DFT results

Formula & Space group & System & Functional & Remark & E$_{f}$ [eV per atom] & measured \\
\hline
La2PbGeO6 & I4/m & - & MACE-MPA-0 (machine-learned potential) & - & -2.41 & - \\
orthorhombic MoSeTe & Imm2, orthorhombic & Imm2 atomic arrangement with 65% mixed pairs & PET-MAD-S 1.6 (machine-learned potential) & doubtful: it includes the strain energy of another functional's geometry & -0.51 & - \\
tetragonal magnesium gallium oxide & I4/mmm, tetragonal & - & SevenNet-l3i5 (machine-learned potential) & - & -1.35 & - \\
orthorhombic HgSnSTe & Pmn2$_{1}$, orthorhombic & - & rev-vdW-DF2 & - & -0.13 & - \\
hexagonal gallium monotelluride & P6$_{3}$mc, hexagonal & - & PBE+D3(BJ) & - & -0.31 & GaTe (C2/m): formation enthalpy -78 kJ/mol (298 K, calorimetry) \\
tetragonal Pb$_{2}$BiNbO$_{6}$ (lead bismuth niobium oxide) & P4/mmm, tetragonal & - & PBE & - & -1.43 & - \\
monoclinic ZrTi$_{3}$Si$_{4}$ (zirconium titanium silicide) & P2$_{1}$/m, monoclinic & - & PBE & doubtful: it includes the strain energy of another functional's geometry & -0.79 & - \\
tetragonal NaRb$_{2}$SbI$_{6}$ & P4/mmm, tetragonal & - & PBEsol & - & -1.12 & - \\
La2NiSnO6 & P21/c & spins ferromagnetic & vdW-DF-C09 & doubtful: it includes the strain energy of another functional's geometry & -2.57 & - \\
NaCuBr2 & P4/mmm & - & PET-MAD-S 1.6 (machine-learned potential) & - & -1.03 & - \\
tetragonal Zr$_{3}$HfSi$_{4}$O$_{4}$ & I4mm, tetragonal & - & PBE & doubtful: it includes the strain energy of another functional's geometry & -1.80 & - \\
orthorhombic Mg$_{3}$PAs & Pmm2, orthorhombic & - & LDA & doubtful: it includes the strain energy of another functional's geometry & -0.58 & - \\